Sr on Ge's site in diamond-cubic Ge (space group Fd-3m) (charge -2, Sr relaxed off the site, like an interstitial beside a vacancy) was studied in DFT-HSE06 (remark: its small supercell probably lowers the symmetry; from a small supercell, whose images affect the defect strongly; rough, as an atom is too loosely held to be harmonic), where its on-site force constant of Sr along the softest direction equals 3.1 eV/Å², its on-site IFC of Sr (intermediate axis) equals 3.7 eV/Å² and its on-site IFC of Sr (stiffest axis) equals 11.1 eV/Å².